Calculated properties

Q: What does HSE06 give for SrGaAlS4 (P4/nbm)?
A: The V/N is 23.9 Å^3/atom.

Q: What does PET-OMat-S (machine-learned potential) give for In2GaBi3 (I-4m2)?
A: The V/N is 38.2 Å^3/atom.